| formula | symmetry | theory | result |
|---|---|---|---|
| Ti3Zn2Al2 | Immm, orthorhombic | r²SCAN | nearest neighbours (Zn–Zn) 2.40 Å; nearest neighbours (Zn–Al) 2.47 Å; nearest neighbours (Ti–Al) 2.73 Å; nearest neighbours (Ti–Zn) 2.83 Å |
| Sr4Bi2S | Cmce | r2SCAN+rVV10 | nearest neighbours (Sr–S) 2.81 Å; nearest neighbours (Sr–Bi) 3.32 Å |
| Ta4GaAl | P4/mcc | r²SCAN | nearest neighbours (Al–Al) 2.55 Å; nearest neighbours (Ga–Ga) 2.55 Å; nearest neighbours (Ta–Ga) 2.69 Å |
| Ca5AuGa2 | I4/mcm | r²SCAN | nearest neighbours (Ga–Ga) 2.50 Å; nearest neighbours (Ca–Ga) 3.14 Å; nearest neighbours (Ca–Au) 3.29 Å |
| Cs2RbAlSb2 | Ibam, orthorhombic | r2SCAN+rVV10 | nearest neighbours (Al–Sb) 2.76 Å; nearest neighbours (Rb–Sb) 3.59 Å; nearest neighbours (Cs–Sb) 3.72 Å |
| Y5GaSe4 | I4/m | r²SCAN | nearest neighbours (Y–Ga) 2.82 Å; nearest neighbours (Y–Se) 2.89 Å |
| Cs2K12Se7 | P-6, hexagonal | r2SCAN+rVV10 | nearest neighbours (K–Se) 3.15 Å; nearest neighbours (Cs–Se) 3.97 Å |
| Ce2SbO2 | I4/mmm, tetragonal | r²SCAN | nearest neighbours (Ce–O) 2.34 Å; nearest neighbours (Ce–Sb) 3.49 Å |
| Ce3IrI3 | I4132, cubic | r2SCAN+rVV10 | nearest neighbours (Ce–Ir) 2.86 Å; nearest neighbours (Ce–I) 3.28 Å |
| Sc5IrPd4 | P4/mmm, tetragonal | r²SCAN | nearest neighbours (Sc–Ir) 2.80 Å; nearest neighbours (Sc–Pd) 2.84 Å |
| LiTlTc2O8 | C2/m, monoclinic | r²SCAN | nearest neighbours (Tc–O) 1.70 Å; nearest neighbours (Li–O) 2.03 Å; nearest neighbours (Tl–O) 2.84 Å |
| VNi6Pt2 | C2/m | r²SCAN | nearest neighbours (Ni–Ni) 2.43 Å; nearest neighbours (V–Pt) 2.54 Å |
| Yb4Os6O19 | I23, cubic | r²SCAN | nearest neighbours (Os–O) 1.93 Å; nearest neighbours (Yb–O) 2.25 Å |
| Sr5Ca2 | C2/c, monoclinic | r²SCAN | nearest neighbours (Sr–Ca) 4.08 Å; nearest neighbours (Sr–Sr) 4.17 Å |
| MgPt4Al3 | Pmma | r²SCAN | nearest neighbours (Pt–Al) 2.66 Å; nearest neighbours (Mg–Pt) 2.70 Å |
| Y5AuSb2 | Pnma | r2SCAN+rVV10 | nearest neighbours (Y–Au) 2.87 Å; nearest neighbours (Y–Sb) 3.13 Å |